| Crystal | System | Theory | Remark | Result |
|---|---|---|---|---|
| Hf<sub>0.5</sub>Zr<sub>0.5</sub>O<sub>2</sub> on Si(001) with an interfacial SiO<sub>2</sub> layer | Si atom (bonded to 1 H at 1.45 Å and 3 O at 1.61 to 1.71 Å; bonded to the added H; 1.2 Å into the amorphous SiO2 from the SiO2/Hf0.5Zr0.5O2 interface nearest the channel's lower face) at interstitial H (charge -1; 2.2 Å into the amorphous SiO2 from the SiO2/Hf0.5Zr0.5O2 interface nearest the channel's lower face) in a stack | PBEsol ΔSCF on HSE06 geometries | atoms' shifts narrowly missed their lab check; one small model of the interface; the frozen core made Si's shifts 12% too large in test molecules | Si 2p core-level shift relative to the same atom in the defect-free structure -1.04 eV; Si 2p core-level shift in the initial-state approximation, with respect to the same atom in the absence of the defect -1.00 eV; contribution of final-state screening to the silicon 2p XPS shift compared with the same atom without the defect -0.04 eV |
| (001)Si/Si<sub>4</sub>O<sub>5</sub>N<sub>2</sub> structure | Si atom (bonded to 1 O at 1.65 Å, 2 N at 1.75 to 1.80 Å and 1 Si at 2.48 Å; 1.4 Å from the defect's centre; 3.8 Å into the amorphous Si4O5N2 from the interface) at an O vacancy (charge 0; 4.2 Å into the amorphous Si4O5N2 from the interface) in a stack | r2SCAN ΔSCF on HSE06 geometries | atoms' shifts narrowly missed their lab check; one small model of the interface; the frozen core made Si's shifts 12% too large in test molecules | Si 2p core-level shift relative to the same atom in the defect-free structure -0.43 eV |
| (001)Si/SiO<sub>2</sub> structure | Si atom (bonded to 4 O at 1.60 to 1.63 Å; bonded to the added O; 3.1 Å into the amorphous SiO2 from the interface) at a Si dangling bond (backed by three O) with added OH (charge 0; 2.6 Å into the amorphous SiO2 from the interface) in a stack | HSE06 ΔSCF | atoms' shifts narrowly missed their lab check; one small model of the interface; the frozen core made Si's shifts 12% too large in test molecules | Si 2p core-level shift relative to the same atom in the defect-free structure 0.53 eV |
| SiO<sub>2</sub>/Si<sub>3</sub>N<sub>4</sub> interface | Si atom (bonded to 4 N at 1.64 to 1.84 Å; 1.6 Å from the defect's centre; 3.9 Å into the amorphous Si3N4 from the interface) at an N dangling bond (backed by two Si) (charge -1; 4.4 Å into the amorphous Si3N4 from the interface) in a stack | r2SCAN ΔSCF on HSE06 geometries | atoms' shifts narrowly missed their lab check; one small model of the interface; the frozen core made Si's shifts 12% too large in test molecules | Si 2p core-level shift relative to the same atom in the defect-free structure -1.37 eV |
| amorphous HfO2 on amorphous SiO2 | Si atom (bonded to 4 O at 1.57 to 1.64 Å; bonded to the added O; 0.3 Å into the amorphous SiO2 from the interface) at interstitial O (charge -2; 1.1 Å into the amorphous HfO2 from the interface) in a stack | r2SCAN ΔSCF on HSE06 geometries | atoms' shifts narrowly missed their lab check; one small model of the interface; the frozen core made Si's shifts 12% too large in test molecules | Si 2p core-level shift with respect to the mean binding energy in the interior of a-SiO<sub>2</sub> without the defect -1.91 eV |